Simulation summary

## CuGaSeS in Cc, temperature: 600, bands: hse06, carriers: electrons, doping: 19
strained cells' stresses (r²SCAN) results
P-wave modulus (AMSET input): 125 GPa

## chalcopyrite AgGaSe2 in I-42d, temperature: 600, bands: hse06, carriers: holes, doping: 19
strained cells' stresses (r²SCAN) results
P-wave modulus (AMSET input): 81 GPa

## scheelite HfGeO4
strained cells' stresses (r²SCAN+rVV10) results
P-wave modulus (AMSET input): 386 GPa

## chalcopyrite BeSnAs2 in I-42d, #122
strained cells' stresses (r²SCAN) results
P-wave modulus (AMSET input): 130 GPa

## orthorhombic CuAlSeS in I2_12_12_1, #24
strained cells' stresses (r²SCAN) results
P-wave modulus (AMSET input): 126 GPa

## tetragonal Mg2SnGeP4 in I-4, #82
strained cells' stresses (r²SCAN) results
P-wave modulus (AMSET input): 111 GPa

## orthorhombic Cu2CdSiTe2Se2 in Fmm2, #42
strained cells' stresses (r²SCAN+rVV10) results
P-wave modulus (AMSET input): 93 GPa

## galena (PbS)
strained cells' stresses (r²SCAN) results
P-wave modulus (AMSET input): 101 GPa

## triclinic SiTeS in P-1, #2, temperature: 600, bands: hse06, carriers: electrons, doping: 19
strained cells' stresses (r²SCAN+rVV10) results
P-wave modulus (AMSET input): 26 GPa

## rhombohedral ordered Hg0.2Cd0.8Se in R3m, #160
strained cells' stresses (r²SCAN+rVV10) results
P-wave modulus (AMSET input): 73 GPa

## Al2SbSe4 in P4/nnc
strained cells' stresses (r²SCAN+rVV10) results
P-wave modulus (AMSET input): 57 GPa

## rhombohedral ZnInAsTe in R3m, #160
strained cells' stresses (r²SCAN) results
P-wave modulus (AMSET input): 88 GPa

## BaMgO2 in P3121
strained cells' stresses (r²SCAN) results
P-wave modulus (AMSET input): 143 GPa

## trigonal BaCu2GeS4 in P3_121, #152
strained cells' stresses (r²SCAN) results
P-wave modulus (AMSET input): 108 GPa

## orthorhombic ZnIn2GeN4 in Pmn2_1, #31, temperature: 600, bands: hse06, carriers: electrons, doping: 19
strained cells' stresses (r²SCAN) results
P-wave modulus (AMSET input): 254 GPa

## CuCd2AlSe2S2 in Cm
strained cells' stresses (r²SCAN+rVV10) results
P-wave modulus (AMSET input): 67 GPa

## chalcopyrite CuAlSe2 in I-42d, temperature: 600, bands: hse06, carriers: holes, doping: 19
strained cells' stresses (r²SCAN) results
P-wave modulus (AMSET input): 114 GPa

## monoclinic Zn2Sn2Sb3P in C2, #5, temperature: 900, bands: hse06, carriers: electrons, doping: 19
strained cells' stresses (r²SCAN+rVV10) results
P-wave modulus (AMSET input): 96 GPa

## monoclinic Ag2Ga2TeS3 in C2, #5
strained cells' stresses (r²SCAN) results
P-wave modulus (AMSET input): 84 GPa

## monoclinic Bi2OF4 in C2/c, #15
strained cells' stresses (r²SCAN) results
P-wave modulus (AMSET input): 94 GPa

## orthorhombic HfSnTe4 in Cmc2_1, #36
strained cells' stresses (r²SCAN+rVV10) results
P-wave modulus (AMSET input): 49 GPa

## rhombohedral LuZnGaO4 in R3m, #160
strained cells' stresses (r²SCAN) results
P-wave modulus (AMSET input): 263 GPa

## orthorhombic GaAl2N3 in Cmc2_1, #36, temperature: 600, bands: hse06, carriers: holes, doping: 19
strained cells' stresses (r²SCAN) results
P-wave modulus (AMSET input): 374 GPa

## monoclinic GaNbI8 in C2/m, #12, temperature: 600, bands: hse06, carriers: holes, doping: 19
strained cells' stresses (r²SCAN+U) results
P-wave modulus (AMSET input): 9 GPa

## rhombohedral MgZrO3 in R-3, #148, temperature: 900, bands: hse06, carriers: holes, doping: 19
strained cells' stresses (r²SCAN) results
P-wave modulus (AMSET input): 258 GPa

## tetragonal NaAlSe2 in I4/mcm, #140
strained cells' stresses (r²SCAN) results
P-wave modulus (AMSET input): 48 GPa

## monoclinic Li2SnSe3 in Cc, #9
strained cells' stresses (r²SCAN+rVV10) results
P-wave modulus (AMSET input): 47 GPa

## MgBeSi2P4 in I-4
strained cells' stresses (r²SCAN) results
P-wave modulus (AMSET input): 157 GPa

## ZnAlON in Pmc21
strained cells' stresses (r²SCAN) results
P-wave modulus (AMSET input): 259 GPa

## Ba4PdO6 in R-3c
strained cells' stresses (r²SCAN) results
P-wave modulus (AMSET input): 137 GPa

## Mg2ZnO3 in P-3m1, temperature: 300, bands: hse06, carriers: electrons, doping: 19
strained cells' stresses (r²SCAN) results
P-wave modulus (AMSET input): 319 GPa

## orthorhombic SiSe in Cmc2_1, #36
strained cells' stresses (r²SCAN) results
P-wave modulus (AMSET input): 43 GPa